Q: What does r²SCAN give for Y$_3$Cu$_2$Zn [#164]?
A: The worst-axis ρ$_{0λ}$ is 16.6 ×10⁻¹⁶ Ω m².